First-principles data

N2H4* decomposition to 2 NH2* on the (111) surface of rhodium already carrying 1.3 cyclopentadienyl (Cp) groups per square nanometer, supercell area of 1.57 nm²; RPBE//rev-vdW-DF2; Ea from the adsorbed reactant: 0.29 eV; reverse reaction barrier with respect to separately adsorbed products: 1.59 eV